Calculated properties

* monoclinic WSiO5 (space group Cc): r²SCAN+U net magnetic moment 0.00 μB per atom
* trigonal Ni3Ga5Ge (space group P3m1): r2SCAN meta-GGA net magnetic moment 0.00 μB per atom
* orthorhombic PtAu2Al6 (space group Immm): r2SCAN meta-GGA net magnetic moment 0.00 μB per atom
* rhombohedral SnGeTeSe (space group R3m): r²SCAN+rVV10 net magnetic moment 0.00 μB per atom
* trigonal LaGaGeH (space group P3m1): r2SCAN meta-GGA net magnetic moment 0.00 μB per atom
* tetragonal ThSnNSeI (space group P4/nmm): HSE06 hybrid DFT net magnetic moment 0.00 μB per atom
* hexagonal La3ZnTiS7 (space group P63): r2SCAN meta-GGA (remark: the magnetic order is undecided) net magnetic moment 0.00 μB per atom
* BeTi3B6O16 (space group R3m): r²SCAN+U net magnetic moment 0.00 μB per atom
* Be4HfN4 (space group P-3m1): r²SCANh net magnetic moment 0.00 μB per atom
* cubic CsKS (space group F-43m): r²SCAN+rVV10 net magnetic moment 0.00 μB per atom
* hexagonal PbLaY3Ge3O13 (space group P63): r2SCAN meta-GGA net magnetic moment 0.00 μB per atom
* SrGaO3 (space group Pm-3m): r2SCAN meta-GGA net magnetic moment 0.20 μB per atom